Within r2SCAN, a rhombohedral InMg5(10-10) slab in R32 (6.3 Å film) is found to have a surface energy γ of 0.76 J m-2.
Within HISS, a tetragonal Ir2RuW3(101) slab in P4/mmm (10.7 Å film) (remark: doubtful: it includes the strain energy of another functional's geometry) is found to have a surface energy γ of 3.82 J m-2.
Within vdW-DF, the (010) surface of LaTaN2O in Pbcm (8.4 Å film) (remark: doubtful: it includes the strain energy of another functional's geometry) is found to have a surface energy γ of 1.43 J m-2.
Within r2SCAN, a hexagonal Se2TeZn3(10-10) slab in P63mc (10.6 Å film) is found to have a surface energy γ of 0.29 J m-2.